{"compound": "H–Si(100)(2×1) with one Si–H bond per dimer atom", "system": "band of the N-C stretch of CH2 bonded to C and N (mixed with the N-C stretch of CH3 bonded to N; the higher in wavenumber of 2 such; 3 modes per cell) at the reacting site after the step Si-H* + Hf(NEtMe)4 → Si-Hf(NEtMe)3* + HNEtMe, 1.2 nm² per periodic cell", "method": "PBEsol", "remark": "the product may have lower forms", "mean harmonic wavenumber weighted by IR intensity [cm-1]": 1163}